HfTiO4 (I-4m2), at 10 GPa | HSE06 | theoretical band gap: 3.7 eV; vs measured: HfTiO4 (orthorhombic, Pbcn): optical gap 3.42 eV (film, as deposited, indirect allowed transition, XPS Hf:Ti 0.48:0.52, optical absorption)
SbTaBr8 (P2/m) | LDA | theoretical minimum direct energy gap: 0.401 eV